SevenNet-l3i5 (machine-learned potential) run on Ni₃Pt₄Cu (space group #123) finished: enthalpy of formation = -0.12 eV atom⁻¹
HSE06 hybrid DFT run on Hf₃InC (space group #63) finished: average DOS within approximately ±0.2 eV of the Fermi level = 0.411 states/eV per atom